| Formula | Symmetry | Theory | ⟨ε_2^inter⟩ (800–2500 nm) |
|---|---|---|---|
| intermetallic Zr6TaIn5 | Cmmm | r2SCAN | 37 |
| intermetallic LaIr4Sn6 | I-42m | r2SCAN | 11 |
| Ag3Te2Se4 | C2/m | r²SCAN+rVV10 | 20 |
| hafnium titanium platinum nitride (Hf3TiPt2N) | Immm | r2SCAN | 31 |
| CaCu2Al5 | Immm | r2SCAN | 23 |
| intermetallic ZrNiZn2 | F-43m | r2SCAN | 36 |
| molybdenum manganese tin nitride (Mo2MnSnN) | P4/mmm | r2SCAN | 43 |
| BaIrAl4 | Pmma | r2SCAN | 21 |